{"formula": "pristine Cu(111)", "case": "reaction RuCpEt(CO)2 → Ru(C5H5)Et(CO)* + CO* (RuCpEt(CO)2 = dicarbonyl(cyclopentadienyl)(ethyl)ruthenium), 0.88 nm² cell, gas at 10 Pa", "xc": "transition-state theory on r2SCAN+rVV10", "remark": "this method missed its lab check on sticking probabilities; the product can fall back, so it assumes a further step that takes 1 s", "log10 of net reaction events per site per second at 150 °C, disregarding competing reactions": -0.5, "log10 of net reaction events per site per second at 250 °C, disregarding competing reactions": -3.1, "log10 of net reaction events per site per second at 350 °C, disregarding competing reactions": -4.8, "log10 of net reaction events per site per second at 450 °C, disregarding competing reactions": -6.0}